{"compound": "NbF", "space_group": "C2/m", "method": "PET-MAD, harmonic, on a structure that the potential relaxed and DFT didn't", "frequency of the softest zone-centre optic mode with a machine-learning interatomic potential (negative when imaginary) [cm^-1]": 13, "highest Γ-point phonon frequency without LO-TO splitting (machine-learning potential) [cm^-1]": 567, "minimum phonon frequency over cell-doubling q-points with a machine-learned interatomic potential (negative values denote imaginary frequencies) [cm^-1]": -35, "frequency of the most unstable phonon mode with a machine-learned interatomic potential (negative, or 0 if all modes are stable) [cm^-1]": -35, "highest phonon frequency from a machine-learned interatomic potential [cm^-1]": 567}
{"compound": "AlFeCu2Te4", "space_group": "P-4m2", "method": "DFT-HSE06", "calculated Eg (direct) [eV]": 1.01, "calculated band gap in the presence of spin-orbit coupling [eV]": 0.94, "ρ [g/cm^3]": 5.48, "signed distance to the hull of all other phases (positive above) [meV atom⁻¹]": 43}
{"compound": "AgMoAsS", "space_group": "P63mc", "method": "DFT-HSE06", "calculated Eg (direct) [eV]": 1.32}
{"compound": "MnKP(11-24)", "space_group": "P63/mmc", "method": "DFT-r2SCAN", "surface energy per unit area [J/m²]": 0.4}
{"compound": "NbIn3S6", "space_group": "I-4m2", "method": "r2SCAN+rVV10", "ρ [g/cm^3]": 4.70, "signed distance to the hull of all other phases (positive above) [meV atom⁻¹]": 16, "crystal binding energy relative to isolated atoms [eV per atom]": 4.22, "D(EF) [per eV per atom]": 0.03}
{"compound": "CaCd4O5", "space_group": "I4/m", "method": "DFT-r2SCAN", "ρ [g/cm^3]": 7.20, "signed distance to the hull of all other phases (positive above) [meV atom⁻¹]": -1, "crystal binding energy relative to isolated atoms [eV per atom]": 3.72}
{"compound": "Cu2Ni2Co", "space_group": "R-3m", "method": "PBEsol+DMFT at 600 K with a fixed double counting, paramagnetic", "band gap of the paramagnetic state from DMFT [eV]": 0.0, "DFT+DMFT mass enhancement factor": 2.17, "DMFT Sommerfeld coefficient Cel/T per formula unit [mJ/(mol K²)]": 48.3, "largest single-axis instantaneous local moment from dynamical mean-field theory [μB]": 1.67, "DMFT long-time local moment along one axis in the paramagnetic state, maximum over sites [μB]": 0.99}
{"compound": "NbLi5O4", "space_group": "P21/m", "method": "DFT-r2SCAN", "V/N [Å³/atom]": 9}
{"compound": "ordered TlSbTe0.25S1.75(001)", "space_group": "P1", "method": "r2SCAN+rVV10", "surface energy per unit area [J/m²]": 0.3}
{"compound": "IrMnCaO6", "space_group": "P-31c", "method": "DFT-HSE06", "calculated bandgap energy [eV]": 1.8}
{"compound": "NbO(PO4)", "space_group": "I-4m2", "system": "(001) surface", "method": "DFT-r2SCAN", "surface energy per unit area [J/m²]": 1.0}
{"compound": "AgRuTaO5", "space_group": "P21/c", "method": "DFT-r2SCAN", "magnetic moment [μ_B/atom]": 0.0}
{"compound": "GeV2S5", "space_group": "P-1", "method": "r2SCAN+rVV10", "V/N [Å³/atom]": 19}
{"compound": "Sc6MnNi", "space_group": "Amm2", "method": "DFT-r2SCAN", "largest atomic magnetic moment [μB]": 3.73, "Js [T]": 0.00, "magnitude of the spin polarization at the Fermi level [%]": 0.00, "lowest energy among non-FM spin configurations, referenced to FM [meV per magnetic atom]": -16}
{"compound": "IrFeY", "space_group": "P4122", "method": "DFT-r2SCAN", "largest atomic magnetic moment [μB]": 2.91, "Js [T]": 0.59, "magnitude of the spin polarization at the Fermi level [%]": 20, "lowest energy among non-FM spin configurations, referenced to FM [meV per magnetic atom]": 14.4}
{"compound": "Ag5Fe3F14", "space_group": "R-3m", "method": "DFT-r2SCAN", "signed distance to the hull of all other phases (positive above) [meV atom⁻¹]": 19}
{"compound": "Al12VY3C12", "space_group": "P-3m1", "method": "DFT-r2SCAN", "E_f [eV per atom]": -0.4}
{"compound": "Ca2RuO5", "space_group": "P21/c", "method": "DFT-HSE06", "calculated Eg (direct) [eV]": 1.38, "ρ [g/cm^3]": 4.34}
{"compound": "palladosilicide (Pd2Si)", "method": "DFT-r2SCAN", "shear modulus [GPa]": 53.3, "elastic modulus [GPa]": 146}
{"compound": "Cd3BeAu4", "space_group": "I4/mmm", "method": "r2SCAN+rVV10", "magnetic moment [μ_B/atom]": 0.0}
{"compound": "Ga3CsTe8Cl12", "space_group": "P1", "method": "r2SCAN+rVV10", "shear modulus [GPa]": 5, "elastic modulus [GPa]": 12}
{"compound": "ReWB2", "space_group": "I41md", "method": "DFT-r2SCAN", "calculated bandgap energy [eV]": 0.0}
{"compound": "Y2Co2Se5", "space_group": "Cm", "method": "r2SCAN+rVV10", "ρ [g/cm^3]": 5.09, "signed distance to the hull of all other phases (positive above) [meV atom⁻¹]": 44, "crystal binding energy relative to isolated atoms [eV per atom]": 4.88}
{"compound": "ScInN2", "space_group": "P2/m", "method": "DFT-r2SCAN", "E_f [eV per atom]": -0.9}